* langasite-type SnGa5La3O14, magnesium substituting for gallium (Mg_Ga), 3f site at (0.76, 0, 0.5): r²SCAN with HSE06 band edges (remark: By its imaginary polar vibration the perfect crystal would distort at 0 K, and these numbers are for the undistorted form) (1+/0) level relative to the valence band maximum 0.81 eV, donor ionization energy (1+/0) 4.37 eV, acceptor ionization energy (0/1-) 1.11 eV, (0/1-) level's depth below the conduction band minimum 4.06 eV